Simulation summary

With DFT-r2SCAN, we obtain for Ba4Ir2AuZn (space group P-6m2, #187) a theoretical density of 6.519 g/cc, a mean nearest-neighbour distance of 2.973 Å, a cell parameter a of 4.535 Å, a cell length c of 17.11 Å and a mean bond length between the Ir site and its 3 nearest neighbours of 2.618 Å.